wurtzite zinc monoxide, Cu–S defect pair (Cu_Zn–S_O), charge 0, spin 1/2, about Cs symmetry, nucleus: Cu with 3 O at 1.91 to 2.12 Å and 1 S at 2.22 Å, part of the defect and with the most spin by DD-PBE0 on HSE06 geometries (remark: transition-metal guests' couplings missed their lab check; the orbital term is left out, and may be large) → ⁶³Cu anisotropic hyperfine constant b (A∥ = a + 2b) -245 MHz